First-principles data

Calculations on a pair made of a La-for-Zr substitution and a Si-for-Hf substitution in ordered Hf0.5Zr0.5O2 (space group Pc, #7) (polar orthorhombic phase, alternating Hf and Zr (001) layers, charge state -1, C1 symmetry) with RPBE at r2SCAN's lattice yield a ⟨d(Si–O)⟩ over 4 O neighbors of the defect Si of 1.697 Å.

With HSE06 at r2SCAN's lattice, we obtain for Ge on In's site next to Si on In's site in bixbyite In2O3 (space group Ia-3) (charge +2, C1 symmetry) a ⟨d(Si–O)⟩ over 4 O neighbors of the defect Si of 1.685 Å.

With RPBE at r2SCAN's lattice, we obtain for Mg on Al's site next to Si on Al's site in θ-Al2O3 (space group C2/m) (charge 0, C1 symmetry) a ⟨d(Si–O)⟩ over 4 O neighbors of the defect Si of 1.651 Å.

With HSE06 at r2SCAN's lattice, we obtain for Ag on Zn's site next to Si on Zn's site in wurtzite ZnO (space group P63mc) (charge +2, C1 symmetry) a ⟨d(Si–O)⟩ over 4 O neighbors of the defect Si of 1.655 Å.